First-principles data

Q: What does optB88-vdW give for Ni2O6TiZr (R3, #146) (remark: doubtful: it includes the strain energy of another functional's geometry)?
A: The energy of mixing from NiTiO3 and NiZrO3 in the R-3 structure is -1.214 meV/atom.